{"compound": "a single Ru adatom at an A step (with a square microfacet) of Ir(111)", "method": "transition-state theory on RPBE with r2SCAN+rVV10's prefactor", "remark": "the same calculation in r2SCAN+rVV10 missed its lab check on barriers; functionals disagree on its spin", "step-edge diffusion hop rate per path along the lower side of the step at 25 °C [s⁻¹]": 1.8e-05, "step-edge diffusion hop rate per path along the lower side of the step at 100 °C [s⁻¹]": 0.060, "step-edge diffusion hop rate per path along the lower side of the step at 250 °C [s⁻¹]": 630, "step-edge diffusion hop rate per path along the lower side of the step at 400 °C [s⁻¹]": 110000}
{"compound": "one adsorbed Cu atom at an A-type step (square microfacet) of Cu(111) with an alternating Cu–Sb step edge", "method": "transition-state theory on r2SCAN+rVV10", "remark": "this method missed its lab check on barriers; the adatom is metastable, as it's lower once it enters or rearranges the surface; the added element's arrangement is assumed", "step-edge diffusion hop rate per path along the lower side of the step at 25 °C [s⁻¹]": 2.9e+08, "step-edge diffusion hop rate per path along the lower side of the step at 100 °C [s⁻¹]": 1.9e+09, "step-edge diffusion hop rate per path along the lower side of the step at 250 °C [s⁻¹]": 1.6e+10, "step-edge diffusion hop rate per path along the lower side of the step at 400 °C [s⁻¹]": 5.2e+10}
{"compound": "a single Cu adatom at a B step (with a triangular microfacet) of Ru(0001)", "method": "transition-state theory on PBEsol", "remark": "the same calculation in r2SCAN+rVV10 missed its lab check on barriers", "step-edge diffusion hop rate per path along the lower side of the step at 25 °C [s⁻¹]": 6700, "step-edge diffusion hop rate per path along the lower side of the step at 100 °C [s⁻¹]": 340000, "step-edge diffusion hop rate per path along the lower side of the step at 250 °C [s⁻¹]": 3e+07, "step-edge diffusion hop rate per path along the lower side of the step at 400 °C [s⁻¹]": 3.6e+08}
{"compound": "Mo adatom at a close-packed step on Mo(110) with Bi at alternate step-edge sites", "method": "transition-state theory on RPBE with r2SCAN+rVV10's prefactor", "remark": "the same calculation in r2SCAN+rVV10 missed its lab check on barriers; the adatom is metastable, as it's lower once it enters or rearranges the surface; the added element's arrangement is assumed", "step-edge diffusion hop rate per path along the lower side of the step at 25 °C [s⁻¹]": 1.2, "step-edge diffusion hop rate per path along the lower side of the step at 100 °C [s⁻¹]": 330, "step-edge diffusion hop rate per path along the lower side of the step at 250 °C [s⁻¹]": 210000, "step-edge diffusion hop rate per path along the lower side of the step at 400 °C [s⁻¹]": 7.3e+06}
{"compound": "stepped Rh(100) surface with a single Mo adatom at a close-packed step", "method": "transition-state theory on r2SCAN+rVV10 with PBEsol's prefactor", "remark": "this method missed its lab check on barriers; the program warned about an electronic state; the slab's magnetism may be an artefact", "step-edge diffusion hop rate per path along the lower side of the step at 25 °C [s⁻¹]": 8.5e-05, "step-edge diffusion hop rate per path along the lower side of the step at 100 °C [s⁻¹]": 0.20, "step-edge diffusion hop rate per path along the lower side of the step at 250 °C [s⁻¹]": 1400, "step-edge diffusion hop rate per path along the lower side of the step at 400 °C [s⁻¹]": 190000}
{"compound": "stepped W(110) surface with a single Ta adatom at a close-packed step", "method": "transition-state theory on RPBE with r2SCAN+rVV10's prefactor", "remark": "the same calculation in r2SCAN+rVV10 missed its lab check on barriers", "step-edge diffusion hop rate per path along the lower side of the step at 25 °C [s⁻¹]": 0.40, "step-edge diffusion hop rate per path along the lower side of the step at 100 °C [s⁻¹]": 140, "step-edge diffusion hop rate per path along the lower side of the step at 250 °C [s⁻¹]": 120000, "step-edge diffusion hop rate per path along the lower side of the step at 400 °C [s⁻¹]": 4.7e+06}
{"compound": "single Ir adatom at a close-packed step of fcc Co(100)", "method": "transition-state theory on RPBE", "remark": "the same calculation in r2SCAN+rVV10 missed its lab check on barriers; the adatom is metastable, as it's lower once it enters or rearranges the surface", "step-edge diffusion hop rate per path along the lower side of the step at 25 °C [s⁻¹]": 860000, "step-edge diffusion hop rate per path along the lower side of the step at 100 °C [s⁻¹]": 1.7e+07, "step-edge diffusion hop rate per path along the lower side of the step at 250 °C [s⁻¹]": 5.2e+08, "step-edge diffusion hop rate per path along the lower side of the step at 400 °C [s⁻¹]": 3.5e+09}
{"compound": "a single Al adatom at a close-packed step of Al(100)", "method": "transition-state theory on RPBE with r2SCAN+rVV10's prefactor", "remark": "the same calculation in r2SCAN+rVV10 missed its lab check on barriers", "step-edge diffusion hop rate per path along the lower side of the step at 25 °C [s⁻¹]": 2.5e+08, "step-edge diffusion hop rate per path along the lower side of the step at 100 °C [s⁻¹]": 1.9e+09, "step-edge diffusion hop rate per path along the lower side of the step at 250 °C [s⁻¹]": 1.8e+10, "step-edge diffusion hop rate per path along the lower side of the step at 400 °C [s⁻¹]": 6.6e+10}